Calculated properties

gaseous SbCl3(py)⁺, doublet, cation of: trichloro(pyridine)antimony; ωB97X-D3(BJ); θ_max(Cl–Sb–N) 95 deg